Calculated properties

## SnAl5Rh2Y6Ge4 (space group Amm2)
HSE results
electronic DOS in a window of about ±0.4 eV centered on the Fermi energy: 0.290 states/eV per atom

## strontium manganese iridium arsenide (SrMnIrAs2) (space group F222), -1.6% strain applied along the [001] axis
optPBE-vdW results
calculated electronic band gap: 0.00 eV

## potassium ruthenium oxide (KRuO3) (space group R-3), under biaxial strain of +4.5% in the (0001) plane, other dimensions fixed
r²SCAN results
remark: doubtful
ΔE vs. the undeformed cell: 52.48 meV atom⁻¹

## GaInPSb (space group P2221)
GGA-PBEsol results
V/N: 26.8 Å^3/atom

## MgGa2S4 (space group R3m)
HSE results
calculated minimum direct energy gap: 1.787 eV

## intermetallic BaMgAg2Al (space group F222), atomic ordering with F222 symmetry
N12 results
electronic DOS in a window of about ±0.4 eV centered on the Fermi energy: 0.574 states/eV per atom

## VHfTaS6 (space group R-3), R-3 order with 100% unlike pairs
PBEsol+DMFT results
highest long-lived on-site d-electron moment in the paramagnetic (PM) phase: 1.823 Bohr magnetons
max. instantaneous d moment: 2.301 Bohr magnetons
quasiparticle mass renormalisation: 3.275

## intermetallic ScAuIn5 (space group P4/mmm), -1% strain applied along the [001] axis
HSE results
electronic DOS in a window of about ±0.2 eV centered on the Fermi energy: 0.338 states/eV per atom

## calcium cobalt copper oxide (CaCoCu4O6) (space group Pmm2)
HSE results
remark: doubtful
max. atomic spin moment ms: 2.663 Bohr magnetons

## CaO2 (calcium peroxide) (space group I4/mmm), P = 12 GPa
HSE results
calculated electronic band gap: 4.78 eV

## hafnium platinum sulfide (HfPtS4) (space group P1), P = 6 GPa
r²SCAN+D3(BJ) results
V/N: 18.4 Å^3/atom

## Hf6ZnBi2 (space group P-62m)
GGA-PBEsol results
lowest zone-center optical phonon frequency (negative if imaginary): 70.51 cm⁻¹

## molybdenum chromium nitride (Mo5CrN6) (space group C2/m)
PET-OMat-S (machine-learned potential) results
lowest zone-center optical phonon frequency (negative if imaginary): -185.7 cm⁻¹

## AlGaCaSe2TeS (space group P1)
r²SCAN results
harmonic mean of the directional hole effective masses: 1.283 m_e

## Pt2In3 (space group P-3m1), -4.5% uniaxial strain along [0001], other dimensions held
r²SCAN results
electronic DOS in a window of about ±0.2 eV centered on the Fermi energy: 0.205 states/eV per atom
ΔE vs. the undeformed cell: 31.04 meV atom⁻¹
σ (uniaxial, tension positive): -12.24 GPa

## PbSi8C (space group R3m)
r²SCAN results
bulk modulus K: 86 GPa